Calculated properties

We ran transition-state theory on PBEsol with r2SCAN+rVV10's prefactor on a single Ag adatom at a close-packed step of Au(100) (remark: the same calculation in r2SCAN+rVV10 missed its lab check on barriers) and found that its hopping rate per path along the step edge, at its foot, at 25 °C is 740000 s⁻¹, its hopping rate per path along the step edge, at its foot, at 100 °C is 1.6e+07 s⁻¹, its hopping rate per path along the step edge, at its foot, at 250 °C is 5.1e+08 s⁻¹ and its hopping rate per path along the step edge, at its foot, at 400 °C is 3.5e+09 s⁻¹.